r2SCAN+rVV10 run on monoclinic thallium protactinium uranium selenide Tl2PaU2Se6 (space group C2/m, no. 12) finished: atomic volume = 32.1 Å³ per atom
r2SCAN+rVV10 run on La2Tc2Br (space group P63/mmc) finished: atomic volume = 26.2 Å³ per atom
DFT (r2SCAN) run on triclinic BaCaZr8(PO4)12 (space group P-1, no. 2) finished: atomic volume = 14.8 Å³ per atom
DFT (r2SCAN) run on monoclinic palladium bismuth phosphide Pd4BiP (space group P21/m, no. 11) finished: atomic volume = 17.2 Å³ per atom